Within DFT (LDA), MoS8Ta2Zr [Cm, #8] (remark: doubtful: it includes the strain energy of another functional's geometry) is found to have a formation energy from the elements of -1.38 eV per atom.
Within hybrid DFT (HSE06), F2SSc2Se [P4mm, #99] (1 + 1 superlattice) is found to have a formation energy from the elements of -2.84 eV per atom.
Within DFT-PBEsol, Mg3S2Se2Zn [Cmm2, #35] (1 + 1 superlattice) is found to have a median optical transition energy of 6.111 eV.
HfNbSi [Ima2] was studied in r2SCAN+SOC (remark: doubtful: it includes the strain energy of another functional's geometry), where its formation energy from the elements equals -0.72 eV per atom.
Within DFT-PBEsol, AuIn4Rh [P4/mmm, #123] is found to have an electronic DOS in a window of about ±0.4 eV centered on the Fermi energy of 0.427 states/eV per atom, a G_H of 26.39 GPa, a Young's modulus E in the Hill approximation of 72.23 GPa, a C11 of 122.6 GPa, a C12 of 81.63 GPa and a C13 of 73.66 GPa.
Within DFT (r2SCAN), Cd2N3Ta [Cmc21, #36] is found to have a ρ of 7.991 g/cm^3, an average nearest-neighbor distance of 2.036 angstrom, a lattice parameter along the a axis of 10.55 angstrom, a lattice constant b of 6.172 angstrom, a cell length c of 5.718 angstrom and an average distance between Cd and its 4 nearest neighbours of 2.279 angstrom.
InNY [P3m1, #156] (4 + 4 superlattice) was studied in WC, where its electronic DOS in a window of about ±0.4 eV centered on the Fermi energy equals 0.508 states/eV per atom.
RhZr2 [I4/mmm, #139] was studied in DFT (LDA) (remark: doubtful: it includes the strain energy of another functional's geometry), where its formation energy from the elements equals -0.55 eV per atom.
Within RPA@r2SCAN, Ca2H6Mg [P-3m1, #164] is found to have a formation energy from the elements of -0.46 eV per atom.
Within hybrid DFT (HSE06), Ag2GeSiY2 [P-3m1, #164] (2 + 2 superlattice) (remark: doubtful: the k-mesh, or the interpolation on it, may be too coarse) is found to have an electronic DOS in a window of about ±0.4 eV centered on the Fermi energy of 0.230 states/eV per atom.
Within DFT-PBEsol, Lu2NbVCo8 [P-4m2] (1 + 1 superlattice) is found to have an average nearest-neighbor distance of 2.495 angstrom, a lattice parameter along the a axis of 4.753 angstrom, a cell length c of 6.729 angstrom, an average distance between Nb and its 16 nearest neighbours of 2.830 angstrom and an average distance between V and its 16 nearest neighbours of 2.808 angstrom.
Within DFT (r2SCAN), AsCuIn2S2 [I-4m2, #119] is found to have a formation energy from the elements of -0.53 eV per atom.
BaNi2S6Sr [P-3m1, #164] (2 + 2 superlattice) was studied in r2SCAN+rVV10, where its formation energy from the elements equals -1.16 eV per atom.
Within SevenNet-l3i5 (machine-learned potential), HfTiIr2 [P4/mmm] (1 + 1 superlattice) is found to have a G_H of 48.46 GPa, a Young's modulus E in the Hill approximation of 135.0 GPa, a C11 of 262.5 GPa, a C12 of 160.8 GPa, a C13 of 185.1 GPa and a C33 of 322.9 GPa.
As2CsNaZn2 [P4mm, #99] was studied in mTASK, where its direction-averaged hole mass m_h (harmonic mean) equals 0.482 m₀.
Within DFT (LDA), ordered TaAs0.5P0.5 [Imm2, #44] (3 + 3 superlattice) (remark: doubtful: it includes the strain energy of another functional's geometry) is found to have a formation energy from the elements of -0.78 eV per atom.
sodium metagermanate [Cmc21, #36] was studied in DFT-PBEsol, where its formation energy from the elements equals -1.82 eV per atom.
Al5Mo [P6322, #182] was studied in AM05 (remark: doubtful: it includes the strain energy of another functional's geometry), where its formation energy from the elements equals -0.24 eV per atom.
ordered Mg0.5Zn0.5S [P3m1, #156] (1 + 1 superlattice) was studied in BLYP+U, where its θ_D from elastic constants equals 352.9 K.
Within PET-OMat-S (machine-learned potential), PTeS2 [P1] is found to have a formation energy from the elements of -0.06 eV per atom.
Within MACE-MPA-0+D3(BJ) (machine-learned potential), AuLa2LiO2STe [Pmm2, #25] (1 + 1 superlattice) is found to have a θ_D from elastic constants of 258.6 K.
MnWO4 [P2/c] was studied in hybrid DFT (HSE06) (remark: not the ground state), where its average distance between Mn and its 6 nearest neighbours equals 2.189 angstrom.
Within DFT (r2SCAN), Hg2MgS2Se4Zn3 [Cm, #8] is found to have a CBM effective mass of 0.12 m₀.
Al2CoPt2 [Imm2, #44] was studied in DFT-PBEsol, where its volume equals 13.6 Å³ per atom.
HgP2 [P63/mmc, #194] was studied in DFT-PBEsol (remark: doubtful), where its cell length c equals 14.09 angstrom.
BaCa2Zn2Cd2 [R-3m] was studied in DFT (r2SCAN), where its volume equals 30.1 Å³ per atom.
Within SevenNet-0 (machine-learned potential), Ru2BiSb [P21/c] (2 + 2 superlattice) is found to have a volume of 19.8 Å³ per atom.
MgO4Sr [C2, #5] was studied in MACE-MPA-0 (machine-learned potential), where its formation energy from the elements equals -1.82 eV per atom.
Within DFT-PBEsol, AgNb5 [Cmmm, #65] is found to have a volume of 17.3 Å³ per atom.
Within DFT (r2SCAN), Nb2Ni3 [P4/nmm, #129] is found to have a ρ of 8.880 g/cm^3, an average nearest-neighbor distance of 2.582 angstrom, a lattice parameter along the a axis of 3.157 angstrom, a cell length c of 13.58 angstrom and an average distance between Nb and its 10 nearest neighbours of 2.678 angstrom.
AuGe2La2Zn [P-6m2, #187] was studied in SOGGA11, where its formation energy from the elements equals -0.88 eV per atom.
CdCsMgRbSb2 [Pmm2, #25] (1 + 1 superlattice) was studied in DFT (r2SCAN), where its average distance between Cd and its 4 nearest neighbours equals 2.961 angstrom.